r2SCAN run on Ag2CoTi2S6 (C2/m) finished: mean atomic volume = 20.0 Å3/atom
r2SCAN run on ordered Mg0.5Zn0.5Al (Pnma) finished: mean atomic volume = 17.5 Å3/atom